Crystal	Space group	System	Theory	Remark	Result
BaIrGeO₆	P312, trigonal	(112̄0) surface, film thickness 5.1 Å	r²SCAN	not the ground state	surface energy 0.6 J/m²
Mg₄La₂NiAu	Amm2, orthorhombic	neutral Mg monovacancy (next to 1 Au, 5 La, 4 Mg and 2 Ni), 32 atoms per supercell, pure elements as reference	r²SCAN+SOC	-	formation energy 1.7 eV
IrCu₂O₅	C2/c, monoclinic	-	HSE12	-	density of states within about 0.4 eV of the Fermi level 0.299 states/eV per atom
Fr₂AgAuCl₆	I4/mmm, tetragonal	-	r²SCAN	-	volume 31 Å³ per atom
Cd₃Hg₃Zn₂Se₈	Cmm2, orthorhombic	neutral Hg monovacancy (site 1 of 2), calculated in a cell of 32 atoms	r²SCAN	-	mean outward shift of the defect site's first shell of neighbours -0.217 Å; largest shift of a host atom 0.234 Å
In₂ZrTe₃	C2/m, monoclinic	-	PET-OMat-S (machine-learned potential)	-	formation energy -0.5 eV per atom
NbV₃B₄	Cm, monoclinic	-	GGA-PBEsol	-	formation energy -0.8 eV per atom
Co₄NiCu₂	R3m, rhombohedral	-	GGA-PBEsol	-	density of states within about 0.2 eV of the Fermi level 0.921 states/eV per atom; spin polarisation near the Fermi level -63.37 %; largest spin moment on one atom 1.685 μB
Ni2PtF8	-	(001) film, about 8 Å thick (on the ordered crystal's own axes), with Br for the outermost F	EV93	-	largest spin moment on one atom 1.712 μB
Hf₂Rh	Fd3̄m, cubic	Sc at the Hf position (6-fold site), 1 of 16 replaced	MS-B86bl	doubtful: it includes the strain energy of another functional's geometry	substitution energy 0.1 eV
RhSbS₃	-	freestanding sheet	HISS	-	electron affinity 4.5 eV
Nb4AgSnC2	P-6m2	-	TM	-	density of states within about 0.2 eV of the Fermi level 0.548 states/eV per atom